Simulation summary

1. melt-quenched amorphous InGaZnO<sub>4</sub> (quench rate 270 K/ps), In atom (bonded to 5 O; to 6 O without the defect; 2.19 Å from the defect) at an O vacancy (charge +2; the missing O was bonded to 3 In and 1 Ga; nearest metals In at 2.2 Å, In at 2.3 Å, Ga at 2.3 Å, In at 2.7 Å and In at 3.4 Å): r²SCAN (remark: such values missed their lab check, which had only other elements; a learned potential made the glass; the structure isn't a minimum in HSE06) C_Q(¹¹⁵In) -96 MHz, quadrupolar asymmetry parameter η<sub>Q</sub> 0.22